Computed values

Compound; System; Method; Remark; Mean length of the stretching bonds [Å]
OH-terminated amorphous SiO2 (4.1 OH nm⁻²); "band of the antisymmetric Si-C stretch of CH3 bonded to Si (mixed with the skeletal bend at Si bonded to two C and two O; rock of CH3 bonded to Si; one mode per cell) at the reacting site after the step O-H* + SiMe3(OMe) → O-SiMe2(OMe)* + CH4, in-plane cell area of 1.5 nm²"; GGA-PBEsol; "one small patch, and a learned potential made the glass; the product may have lower forms"; 1.849